Calculated properties

DFT-r2SCAN predicts that BiGaGe7O18 in #113 has a mean atomic volume of 9.8 Å3/atom.
DFT-r2SCAN gives LiZnBe5BO8 in #111 a mean atomic volume of 7.4 Å3/atom.